Simulation summary

Formula  Space group  System  Functional  Remark  V/N [Å^3/atom]
InGaS3  Cmc21  (010) biaxial strain, ε = -1.5%  HSE06+D3  doubtful: the cell isn't fully relaxed  22
RbLi2YCl6  R-3  -  MACE-MPA-0+D3(BJ) (machine-learned potential)  -  28
YCuTe2O8  P-1  -  MACE-MPA-0 (machine-learned potential)  doubtful: it relaxed to a cell whose proportions differ from the given one's by over 8%  14
NiAgBi2  P-3m1  -  HSEsol  -  22